Calculated properties

LaCoSi$_2$ [R-3m] by r²SCAN → colour CIELAB (L*) 72, colour CIELAB (a*) -5, colour CIELAB (b*) 1, colour CIELAB (C*) 6
Y2AgNpO8 [C2/m] by HSE (remark: Its Ag is formally divalent, but has no moment here. Opposed spins weren't tried, and may lie lower and have a far wider gap, so this state and its values may be false) → calculated band gap 2.21 eV
Na3Ni2CoO6 [C2/m] by HSE → sizes of the largest moments within atomic spheres (Ni) 1.04 μB, sizes of the largest moments within atomic spheres (O) 0.14 μB
RbCuPdF$_5$ [Imma] by r2SCAN+U → nearest neighbours (Cu–F) 1.92 Å, nearest neighbours (Pd–F) 1.97 Å, nearest neighbours (Rb–F) 2.78 Å
YCrNpO$_6$ [P-31c] by r2SCAN+U → nearest neighbours (Cr–O) 1.99 Å, nearest neighbours (Np–O) 2.07 Å, nearest neighbours (Y–O) 2.30 Å
LaGeS$_3$ [P2$_1$/c] by r²SCAN → field gradient Vzz (La) -6.80 ×10²¹ V/m², field gradient's asymmetry (La) 0.43, quadrupole coupling size (La) 33.9 MHz, highest NQR line (La) 7.12 MHz, field gradient Vzz (Ge) -6.09 ×10²¹ V/m², field gradient's asymmetry (Ge) 0.55
NiPt$_2$Ge$_3$ [C2/m] by r²SCAN → mean Bader charge (Ni) -0.06 e, mean Bader charge (Pt) -0.73 e, mean Bader charge (Ge) 0.51 e
CaAu$_2$In [P6$_3$/mmc] by r²SCAN → resistivity times mean free path along worst axis 20.5 ×10⁻¹⁶ Ω m²